YScS4 in P-1 | BEEF-vdW | energy of mixing from YS2 and ScS2 in the C2/m structure 12.70 meV/atom